Computed values

| Formula | Space group | System | measured | Functional | Remark | Result |
|---|---|---|---|---|---|---|
| ordered CsBr$_{0.5}$Cl$_{0.5}$ | R$\bar{3}$m, #166 | - | - | LAK | doubtful: it includes the strain energy of another functional's geometry | formation energy from the elements -2.23 eV per atom |
| NaCl-type indium monotelluride | - | neutral vacant tellurium site (VTe), 32-atom cell, In-rich | - | AM05 | doubtful: it includes the strain energy of another functional's geometry | defect formation enthalpy ΔH$_{f}$ 0.81 eV |
| B31 nickel monosilicide(1 0 0) surface | - | 7.7 Å film | NiSi (Pnma): work function = 4.7 eV | RPBE | - | vacuum work function 4.61 eV |
| BAl$_{2}$P$_{2}$As | Imm2, #44 | - | - | PBE0@PBE | - | calculated energy gap 2.25 eV |